* amorphous In-Ga-Zn-O (In:Ga:Zn = 1:3:6), Zn atom (bonded to 4 O at 1.97 to 2.11 Å), defect-free, quenched sample 4: LAK on r²SCAN geometries (remark: such values missed their lab check; a learned potential made the glass) ⁶⁷Zn quadrupolar coupling constant C_Q 44.1 MHz
* amorphous In-Ga-Zn-O (In:Ga:Zn = 2:1:3), Zn atom (bonded to 4 O at 1.93 to 1.99 Å), defect-free, quenched sample 1: r2SCAN meta-GGA (remark: such values missed their lab check; a learned potential made the glass) ⁶⁷Zn quadrupolar coupling constant C_Q -14.4 MHz, ηQ 0.50
* a-InGaZnO4 (cooling rate 3 K/ps), Zn atom (bonded to 4 O; 2.68 Å from the defect) at an O vacancy (charge +2; the missing O was bonded to 3 In and 1 Zn; nearest metals In at 2.2 Å, In at 2.3 Å, In at 2.6 Å, Zn at 2.7 Å and Ga at 3.1 Å): LAK on r²SCAN geometries (remark: such values missed their lab check; a learned potential made the glass) ⁶⁷Zn quadrupolar coupling constant C_Q -18.8 MHz
* amorphous In-Ga-Zn-O (In:Ga:Zn = 5:1:6), Zn atom (bonded to 4 O; 3.01 Å from the defect) at an O vacancy holding one H (charge +1; as H on metal; the missing O was bonded to 2 In and 2 Zn; nearest metals Zn at 1.9 Å, In at 2.0 Å, In at 2.2 Å, Zn at 2.4 Å and Zn at 3.0 Å): r2SCAN meta-GGA (remark: such values missed their lab check; a learned potential made the glass) ⁶⁷Zn quadrupolar coupling constant C_Q 14.7 MHz, ηQ 0.76
* amorphous In-Ga-Zn-O (In:Ga:Zn = 1:1:2), Zn atom (bonded to 4 O at 1.91 to 2.02 Å), defect-free, quenched sample 5: r²SCAN with semicore states (remark: such values missed their lab check; a learned potential made the glass) ⁶⁷Zn quadrupolar coupling constant C_Q 17.0 MHz
* amorphous ternary oxide containing gallium and zinc in a mole ratio of 1 to 5, Zn atom (bonded to 4 O; 3.71 Å from the defect) at an O vacancy (charge 0; the missing O was bonded to 4 Zn; nearest metals Zn at 1.6 Å, Zn at 1.7 Å, Zn at 1.7 Å, Zn at 1.9 Å and Zn at 3.7 Å): HSE06 on r²SCAN geometries (remark: such values missed their lab check; a learned potential made the glass) ⁶⁷Zn quadrupolar coupling constant C_Q 30.6 MHz
* amorphous ternary oxide containing indium and zinc in a mole ratio of 1 to 1, Zn atom (bonded to 4 O at 1.94 to 2.02 Å), defect-free, quenched sample 4: LAK on r²SCAN geometries (remark: such values missed their lab check; a learned potential made the glass) ⁶⁷Zn quadrupolar coupling constant C_Q -14.6 MHz
* amorphous ternary oxide containing gallium and zinc in a mole ratio of 1 to 2, Zn atom (bonded to 4 O; 2.35 Å from the defect) at an O vacancy holding one H (charge -1; as H on metal; the missing O was bonded to 4 Zn; nearest metals Zn at 1.6 Å, Zn at 1.8 Å, Zn at 1.9 Å, Zn at 2.1 Å and Zn at 2.9 Å): HSE06 on r²SCAN geometries (remark: such values missed their lab check; a learned potential made the glass; it may ionize in a larger cell; metals trap two of the electrons, and in HSE06 such forms are almost never as stable as charge +1) ⁶⁷Zn quadrupolar coupling constant C_Q 29.8 MHz